{"compound": "bare Si(100) in the p(2×2) buckled-dimer reconstruction", "system": "C atom (bonded to 3 H and Si; one of 3 alike) of intact adsorbed SiMe3(OMe), θ = 0.85 nm⁻²", "method": "HSE06 ΔSCF on r2SCAN+rVV10 geometries", "remark": "not checked against measurements; at best metastable, as a reacted form is lower", "ΔBE(C 1s) referenced to C with 3 H neighbors and one Si neighbor in gaseous SiMe3(OMe) [eV]": -0.19}
{"compound": "bare wurtzite ZnO(101̄0) surface", "system": "C atom (in C5H7O2; bonded to H and 2 C) of reacted acetylacetone (enol) (split into C5H7O2 (on Zn) and H (on O)), θ = 0.75 nm⁻²", "method": "r2SCAN ΔSCF on r2SCAN+rVV10 geometries", "remark": "not checked against measurements; other products may be lower", "C 1s core-level shift with respect to the C bound to H and 2 C atoms in gaseous Hacac [eV]": -0.73, "initial-state part of the C 1s shift (relative to C bonded to H and 2 C in gaseous Hacac) [eV]": 0.56, "final-state (screening) part of the C 1s shift (relative to C bonded to H and 2 C in gaseous Hacac) [eV]": -1.29}
{"compound": "adsorbate-free Ru (0001) facet", "system": "C atom (in C2H6N; bonded to 3 H and N; C-N 1.44 Å) of the adsorbed product of the step Ta(NMe2)5 → Ta(NMe2)4* + NMe2*, θ = 0.99 nm⁻²", "method": "RPBE ΔSCF on r2SCAN+rVV10 geometries", "remark": "not checked against measurements; the product may have lower forms", "C 1s XPS chemical shift vs. C bonded to 3 H and N in gas-phase Ta[N(CH3)2]5 (adsorbate-free surface work function added) [eV]": -0.27}
{"compound": "hydroxyl-covered monoclinic HfO₂(001) with a bridging OH density of 7.6 × 10¹⁴ cm⁻²", "system": "C atom (bonded to 2 H, C and S) of intact adsorbed EtSH, θ = 0.95 nm⁻²", "method": "HSE06 ΔSCF on r2SCAN+rVV10 geometries", "remark": "not checked against measurements", "C 1s binding energy shift referenced to C bonded to 2 H, C and S in gaseous ethanethiol [eV]": -0.59}
{"compound": "amorphous Si₃N₄ slab terminated by NH₂ (4.3 nm⁻²) and NH (4.3 nm⁻²)", "system": "C atom (in a molecule with no bond to the surface; bonded to 3 H and N; one of 4 alike) of intact adsorbed SiMe2(NMe2)2, θ = 0.86 nm⁻²", "method": "HSE06 ΔSCF on r2SCAN+rVV10 geometries", "remark": "not checked against measurements; one small patch, and a learned potential made the glass; the surface is metastable, as it has a lower form", "change in C 1s binding energy from that of C bonded to one N and 3 H in bis(dimethylamino)dimethylsilane vapour [eV]": -0.99}
{"compound": "OH-terminated α-cristobalite SiO₂(101) bearing 4.9 single Si–OH groups per square nanometer", "system": "C atom (in C6H20InN3; bonded to 3 H and N; 1.2 Å above the adsorbate-free surface's top heavy atom) of reacted In(NMe2)3 (turned into C6H20InN3 (with H2 from the slab, on O)), θ = 0.61 nm⁻²", "method": "PBEsol ΔSCF on r2SCAN+rVV10 geometries", "remark": "not checked against measurements; other products may be lower", "core-level C 1s binding-energy shift (relative to C bonded to 3 H and N in gaseous In(NMe2)3) [eV]": 0.05}
{"compound": "clean TiN(100)", "system": "C atom (bonded to 2 H, O and C; one of 4 alike) of intact adsorbed Si(OEt)4, θ = 0.86 nm⁻²", "method": "PBEsol ΔSCF on r2SCAN+rVV10 geometries", "remark": "not checked against measurements; the hole is probably overscreened in this small cell", "core-level C 1s binding-energy shift (relative to C bonded to 2 H, O and C in gaseous Si(OEt)4, after adding the adsorbate-free surface's work function) [eV]": -1.74}
{"compound": "a-Al₂O₃ functionalized with OH at 7.2 groups/nm²", "system": "C atom (bonded to 3 H and C; one of 4 alike) of intact adsorbed SiH2(NEt2)2, θ = 0.45 nm⁻²", "method": "r2SCAN ΔSCF on r2SCAN+rVV10 geometries", "remark": "not checked against measurements; one small patch, and a learned potential made the glass; the surface is metastable, as it has a lower form", "C 1s XPS binding-energy shift relative to C bonded to 3 H and C in gaseous bis(diethylamino)silane (BDEAS) [eV]": -0.05, "initial-state part of the C 1s shift (relative to C bonded to 3 H and C in gaseous SiH2(NEt2)2) [eV]": 0.62, "final-state (screening) part of the C 1s shift (relative to C bonded to 3 H and C in gaseous SiH2(NEt2)2) [eV]": -0.67}
{"compound": "bare amorphous InGaZnO4", "system": "C atom (bonded to H and 2 C; one of 3 alike) of intact adsorbed pyridine, coverage 0.86 per nm²", "method": "PBEsol ΔSCF on r2SCAN+rVV10 geometries", "remark": "not checked against measurements; one small patch, and a learned potential made the glass", "C 1s core-level shift relative to C bonded to H and 2 C in gas-phase pyridine, averaged over 3 such atoms [eV]": 0.54}
{"compound": "hydroxyl-terminated monoclinic ZrO₂ (1̄11) (terminal OH: 2.3 nm⁻², bridging OH: 2.3 nm⁻², H₂O: 2.3 nm⁻²)", "system": "C atom (in C9H24HfN3; bonded to 3 H and N; one of 3 alike) of the adsorbed product of the step O-H* + Hf(NEtMe)4 → O-Hf(NEtMe)3* + HNEtMe, θ = 0.75 nm⁻²", "method": "r2SCAN ΔSCF on r2SCAN+rVV10 geometries", "remark": "not checked against measurements; the product may have lower forms", "core-level C 1s binding-energy shift relative to C bonded to 3 H and N in gaseous Hf(NEtMe)4, a mean over 4 such atoms [eV]": -0.71, "initial-state part of the C 1s shift relative to C bonded to 3 H and N in gaseous Hf(NEtMe)4, a mean over 4 such atoms [eV]": 0.05, "ΔEFS for C 1s relative to C bonded to 3 H and N in gaseous Hf(NEtMe)4, mean of 4 such atoms [eV]": -0.76}
{"compound": "SiO2 on the polar faces of 4H-SiC", "system": "C atom (bonded to 1 H at 1.08 Å and 3 Si at 1.89 to 2.13 Å; 3.1 Å from the defect's centre; 0.5 Å into the amorphous SiO2 from the interface at the Si face (0001) of 4H-SiC) at interstitial H (charge -1; 0.6 Å into the amorphous SiO2 from the interface at the Si face (0001) of 4H-SiC) in a stack", "method": "PBEsol ΔSCF on HSE06 geometries", "remark": "atoms' shifts narrowly missed their lab check; one small model of the interface; atoms move off their sites; includes this model's interface dipole", "C 1s binding energy shift with respect to the average in the interior of defect-free 4H-SiC [eV]": -1.31, "initial-state part of ΔEB(C 1s) w.r.t. the mean EB of interior sites in 4H-SiC with the defect absent [eV]": -1.22, "final-state term of ΔBE(C 1s) vs. avg. BE inside defect-free 4H-SiC [eV]": -0.09}
{"compound": "adsorbate-free Co (0001) facet", "system": "C atom (in C7H10Pt; bonded to H and 2 C, and to 2 Co of the surface) of reacted Pt(MeCp)Me3 (split into C7H10Pt (on Co) and 2 × CH3 (on Co)), θ = 1.19 nm⁻²", "method": "RPBE ΔSCF on r2SCAN+rVV10 geometries", "remark": "not checked against measurements; other products may be lower", "core-level C 1s binding-energy shift (relative to C bonded to H, 2 C and Pt in gaseous Pt(MeCp)Me3, a mean over 2 such atoms, after adding the adsorbate-free surface's work function) [eV]": -1.10}
{"compound": "θ-TaN(0001), with a full layer of NH in the places of the next N", "system": "C atom (in C3H9Si; bonded to 3 H and Si; one of 3 alike) of the adsorbed product of the step N-H* + SiMe3(NMe2) → N-SiMe3* + HNMe2, θ = 1.12 nm⁻²", "method": "PBEsol ΔSCF on r2SCAN+rVV10 geometries", "remark": "not checked against measurements; an idealized termination; the program warned about the relaxation's electronic state; the slab is probably too thin, so it may be 0.4 eV off; the product may have lower forms; the hole is probably overscreened in this small cell", "core-level C 1s binding-energy shift (relative to C bonded to 3 H and Si in gaseous SiMe3(NMe2), after adding the adsorbate-free surface's work function) [eV]": -2.24}
{"compound": "bare TiSi₂ (001) substrate (C54 phase)", "system": "C atom (bonded to N and 3 C; one of 2 alike) of intact adsorbed SiH2(NHtBu)2, θ = 0.64 nm⁻²", "method": "RPBE ΔSCF on r2SCAN+rVV10 geometries", "remark": "not checked against measurements; the thin slab distorts; the surface is metastable, as it has a lower form; at best metastable, as a reacted form is lower; the hole is probably overscreened in this small cell", "core-level C 1s binding-energy shift (relative to C bonded to N and 3 C in gaseous SiH2(NHtBu)2, after adding the adsorbate-free surface's work function) [eV]": -0.83}
{"compound": "hydroxylated anatase TiO2(001), with 4.7 terminal OH per nm²", "system": "C atom (in C5H9N2, which has no bond to the surface; bonded to 3 H and N; one of 2 alike) of reacted 1,3-dimethylimidazol-2-ylidene (turned into C5H9N2 (with H from the slab, with no bond to the surface)), coverage 0.78 per nm²", "method": "PBEsol ΔSCF on r2SCAN+rVV10 geometries", "remark": "not checked against measurements; the real surface's full reconstruction is left out; other products may be lower", "core-level C 1s binding-energy shift (relative to C bonded to 3 H and N in gaseous IMe) [eV]": 0.62}